AlN, Tc atom occupying an Al lattice site (TcAl), charge -2, spin 2, about Cs symmetry, nucleus: Al with 4 N at 1.82 to 1.91 Å, 3.01 Å from the atom with the most spin, mean of 2 alike; DD-PBE0 on HSE06 geometries (remark: the isotropic part lacks core polarization); ²⁷Al isotropic hyperfine coupling constant 3.47 MHz; b(²⁷Al) = (A∥ − A_iso)/2 0.46 MHz
sapphire (Al2O3), Ca-Hf pair (CaAl–HfAl), charge -1, spin 1/2, about C3 symmetry, nucleus: Al with 6 O at 1.85 to 1.98 Å, 5.12 Å from the atom with the most spin, mean of 3 alike; DD-PBE0 on HSE06 geometries (remark: the isotropic part lacks core polarization); ²⁷Al isotropic hyperfine coupling constant 1.41 MHz; b(²⁷Al) = (A∥ − A_iso)/2 0.20 MHz